Calculated properties

We ran r²SCAN+SOC on NbNi2ScSn2 (R3m) (remark: The undoped crystal's own electrons and holes change the coefficient by 10 μV/K or more up to 10¹⁹ per cm³ at 600 K and up to 10²⁰ at 900 K, and the second set's often at heavier doping and lower temperature too. Those values, of which some even have their sign reversed, hang on the gap, and on giving electrons and holes the same relaxation time. HSE06 gives these bands a gap of 0.60 eV) and found that its undoped electrical conductivity over relaxation time at 300 K is 0.00027 ×10¹⁸ per Ω m s, its undoped electrical conductivity over relaxation time at 600 K is 0.11 ×10¹⁸ per Ω m s and its undoped electrical conductivity over relaxation time at 900 K is 0.97 ×10¹⁸ per Ω m s.